DFT results

Ge1 Pt1 Zn2 (P63/mmc, #194) was studied in DFT (PBEsol) (remark: without LO-TO splitting), where its maximum zone-center phonon frequency (no LO-TO splitting) equals 218 cm⁻¹.
S3 Se2 Sn3 Te1 (P3m1, #156) was studied in DFT-LDA, where its volume per atom equals 23.0 Å^3/atom.
Within PBEsol+SOC, Ga1 La1 Se2 (Pm, #6) (remark: doubtful: the gap is so narrow that the bands may be inverted) is found to have an average electron effective mass of 0.45 mₑ.
Within HSEsol, Ba1 Ca4 Cd1 (P4/mmm, #123) (+1.5% (001) biaxial strain) is found to have a volume per atom of 40.6 Å^3/atom.
Within DFT (PBEsol), Ga2Al5As5P2 (R3m) is found to have a computed E_g (direct) of 1.252 eV.
Cu1 Ga3 Sb2 Se2 (P-4m2, #115) was studied in hybrid DFT (HSE06), where its volume per atom equals 25.5 Å^3/atom.
Pb4CaTe5 (I4/mmm) was studied in PET-OMat-S (machine-learned potential), where its elastic stiffness coefficient c44 equals 10.92 GPa, its Hill-averaged Poisson ratio equals 0.283, its polycrystalline longitudinal elastic wave velocity v_l equals 2.979 km s⁻¹, its polycrystalline transverse sound velocity equals 1.639 km s⁻¹ and its θ_D from elastic constants equals 166.2 K.
In2BAlAs4 (R3m) was studied in PET-OMAD-S (machine-learned potential), where its formation energy equals 0.02 eV per atom.
Hf3 Te2 (I4/mmm, #139) was studied in HSE06+D3(BJ), where its volume per atom equals 22.9 Å^3/atom.
Cs1 F4 K2 Tl1 (Cm, #8) was studied in r2SCAN+D3(BJ)-ATM, where its average electron effective mass equals 0.89 mₑ.
ZnGeTe2 (P3m1) was studied in rev-vdW-DF2, where its formation energy equals -0.21 eV per atom.
Within MACE-MPA-0 (machine-learned potential), Hf1 Ru2 Sc2 (P-3m1, #164) is found to have a bulk modulus B_0 of 107 GPa.